Calculations on O adsorbed on Si-terminated ZrSi₂(021) (a, b, c with c < a < b, 1.6 atoms of O per nm², most favourable site) with rev-vdW-DF2 yield a perpendicular height of oxygen measured from the outermost atoms of the clean surface of 0.36 Å, a shortest d(O–Si) of 1.72 Å, a shortest d(O–Zr) of 2.24 Å and a partial charge on O from Bader analysis of -1.43 e. With rev-vdW-DF2, we obtain for interstitial oxygen just below the aluminum-terminated (100) surface of NiAl (least tightly bound of 3 adsorbed O per cell (4.5 per nm²), incorporated at its most favorable site 2.15 to 4.3 Å into the slab, with the others kept on the surface) (remark: the layer reconstructs the surface, and other reconstructions may be lower; metastable, as a structure with a displaced host atom lies lower) a perpendicular height of oxygen measured from the outermost atoms of the clean surface of -3.28 Å, a shortest d(O–Al) of 1.76 Å, a shortest d(O–Ni) of 1.95 Å, a shortest distance from this oxygen atom to another oxygen atom of the layer of 6.11 Å and a partial charge on O from Bader analysis of -1.50 e. With rev-vdW-DF2, we obtain for atomic O on the TiN(100) surface (oxygen overlayer of 5.6 atoms/nm² (4 per cell), most loosely bound atom at its most stable binding site, others left adsorbed) (remark: metastable, as a structure with a displaced host atom lies lower) a perpendicular height of oxygen measured from the outermost atoms of the clean surface of 2.15 Å, a shortest d(O–Ti) of 1.63 Å, a shortest distance from this oxygen atom to another oxygen atom of the layer of 4.21 Å and a partial charge on O from Bader analysis of -0.79 e.